Simulation summary

DD-r²SCAN run on monoclinic HfO2 (P21/c), Tc on Hf's site, net spin 0 μB at charge +3 and 1 μB at charge +2 (remark: the host also self-traps holes; such barriers missed their lab check, and real ones can be far lower) finished: classical capture barrier from the configuration-coordinate curves (hole capture at charge +2) = 0.01 eV, Marcus capture barrier (hole capture at charge +2) = 0.01 eV
HSE06 run on Si, Ag on a lattice site, total spin moment of 2 μB in the +1 charge state and 1 μB in the 0 charge state (remark: the spin is unsure; the carrier changes its orbital on the way; from an extrapolated curve; such barriers missed their lab check, and real ones can be far lower) finished: classical capture barrier from the configuration-coordinate curves (electron capture at charge +1) = 1.62 eV
DD-r²SCAN run on GaN, Ti atom occupying a Ga lattice site, total spin moment of 0 μB in the +1 charge state and 1 μB in the 0 charge state (remark: such barriers missed their lab check, and real ones can be far lower) finished: classical capture barrier from the configuration-coordinate curves (electron capture at charge +1) = 0.01 eV, Marcus capture barrier (electron capture at charge +1) = 0.01 eV, classical capture barrier from the configuration-coordinate curves (hole capture at charge 0) = 2.18 eV, Marcus capture barrier (hole capture at charge 0) = 2.00 eV
HISS run on β-Si3N4, Nb atom occupying a Si lattice site, spin state with total moment 0 μB for defect charge -3 and 1 μB for defect charge -4, metastable form of the defect at charge -3 (remark: one charge is never the lowest (negative U); an unsure charge correction; such barriers missed their lab check, and real ones can be far lower) finished: classical capture barrier from the configuration-coordinate curves (electron capture at charge -3) = 0.05 eV, Marcus capture barrier (electron capture at charge -3) = 0.05 eV
DD-r²SCAN run on GaAs, vanadium atom occupying a Ga lattice site, total spin moment of 2 μB in the 0 charge state and 3 μB in the -1 charge state (remark: such barriers missed their lab check, and real ones can be far lower) finished: classical capture barrier from the configuration-coordinate curves (electron capture at charge 0) = 0.00 eV, Marcus capture barrier (electron capture at charge 0) = 0.00 eV, Marcus capture barrier (hole capture at charge -1) = 1.70 eV
HISS run on bixbyite In2O3 (Ia-3), S atom occupying an O lattice site, total spin moment of 0 μB in the +2 charge state and 1 μB in the +1 charge state (remark: a lower electronic state was found; one charge is never the lowest (negative U); the host also self-traps holes; such barriers missed their lab check, and real ones can be far lower) finished: classical capture barrier from the configuration-coordinate curves (hole capture at charge +1) = 0.00 eV
HSE06 run on Ge, Re on a lattice site, total spin moment of 1 μB in the 0 charge state and 0 μB in the -1 charge state (remark: from an extrapolated curve; such barriers missed their lab check, and real ones can be far lower) finished: classical capture barrier from the configuration-coordinate curves (hole capture at charge -1) = 0.02 eV
HSE06 run on β-Ga2O3 (C2/m), vacancy of Ga, on the Ga site with 4 O neighbours at a mean 1.84 Å, net spin 1 μB at charge -2 and 0 μB at charge -3, in a metastable form at charge -3 (remark: one charge is never the lowest (negative U); an unsure charge correction; the host also self-traps holes; from an extrapolated curve; such barriers missed their lab check, and real ones can be far lower) finished: classical capture barrier from the configuration-coordinate curves (hole capture at charge -3) = 0.31 eV
DD-r²SCAN run on ZrHfO4 (Pc), Cu atom occupying a Hf lattice site, total spin moment of 1 μB in the -2 charge state and 0 μB in the -3 charge state (remark: such barriers missed their lab check, and real ones can be far lower) finished: classical capture barrier from the configuration-coordinate curves (electron capture at charge -2) = 0.20 eV, Marcus capture barrier (electron capture at charge -2) = 0.07 eV
r2SCAN run on hafnon (HfSiO4), vacancy on the Hf sublattice, total spin moment of 1 μB in the +1 charge state and 0 μB in the 0 charge state (remark: from an extrapolated curve; such barriers missed their lab check, and real ones can be far lower) finished: classical capture barrier from the configuration-coordinate curves (hole capture at charge 0) = 0.09 eV, Marcus capture barrier (hole capture at charge 0) = 0.14 eV
HISS run on AlN, Ge atom occupying a N lattice site, total spin moment of 1 μB in the 0 charge state and 0 μB in the -1 charge state (remark: from an extrapolated curve; such barriers missed their lab check, and real ones can be far lower) finished: classical capture barrier from the configuration-coordinate curves (hole capture at charge -1) = 2.47 eV
HSE06 run on alpha-quartz SiO2 (P3221), Se on O's site, net spin 1 μB at charge +1 and 0 μB at charge 0 (remark: such barriers missed their lab check, and real ones can be far lower) finished: classical capture barrier from the configuration-coordinate curves (hole capture at charge 0) = 0.35 eV, Marcus capture barrier (hole capture at charge 0) = 0.30 eV
HISS run on 4H-SiC (P63mc), vacancy of C, on the quasi-cubic site of C, net spin 0 μB at charge 0 and 1 μB at charge -1 (remark: one charge is never the lowest (negative U); the carrier changes its orbital on the way; from an extrapolated curve; such barriers missed their lab check, and real ones can be far lower) finished: classical capture barrier from the configuration-coordinate curves (electron capture at charge 0) = 0.00 eV
r2SCAN run on diamond (C), Ni on a lattice site, total spin moment of 0 μB in the +2 charge state and 1 μB in the +1 charge state (remark: the carrier changes its orbital on the way; such barriers missed their lab check, and real ones can be far lower) finished: classical capture barrier from the configuration-coordinate curves (hole capture at charge +1) = 0.03 eV, Marcus capture barrier (hole capture at charge +1) = 0.03 eV
DD-r²SCAN run on ZnGaInO4 (P2/m), N interstitial, ordered cation arrangement, net magnetization 1 μB (q = +2), 2 μB (q = +1), local-minimum rather than ground-state structure for q = +2 (remark: one charge is never the lowest (negative U); such barriers missed their lab check, and real ones can be far lower) finished: classical capture barrier from the configuration-coordinate curves (electron capture at charge +2) = 0.60 eV
r2SCAN run on m-ZrO2, Si atom occupying a Zr lattice site, spin state with total moment 1 μB for defect charge +1 and 0 μB for defect charge 0, metastable form of the defect at charge 0 (remark: it has rearranged away from the named sites; such barriers missed their lab check, and real ones can be far lower) finished: classical capture barrier from the configuration-coordinate curves (electron capture at charge +1) = 0.90 eV
DD-r²SCAN run on corundum (Al2O3), Os atom occupying an Al lattice site, total spin moment of 2 μB in the +3 charge state and 3 μB in the +2 charge state (remark: such barriers missed their lab check, and real ones can be far lower) finished: classical capture barrier from the configuration-coordinate curves (hole capture at charge +2) = 0.04 eV, Marcus capture barrier (hole capture at charge +2) = 0.04 eV
DD-r²SCAN run on rutile TiO2, Ag atom occupying a Ti lattice site, total spin moment of 1 μB in the -2 charge state and 0 μB in the -3 charge state (remark: depends on the cell's size; the host also self-traps holes; from an extrapolated curve; such barriers missed their lab check, and real ones can be far lower) finished: classical capture barrier from the configuration-coordinate curves (hole capture at charge -3) = 0.54 eV
DD-r²SCAN run on zinc-blende SiGe, Se atom occupying a Si lattice site, ordered alloy, total magnetic moment 1 μB for q = +1 and 0 μB for q = 0 (remark: from an extrapolated curve; such barriers missed their lab check, and real ones can be far lower) finished: classical capture barrier from the configuration-coordinate curves (electron capture at charge +1) = 1.66 eV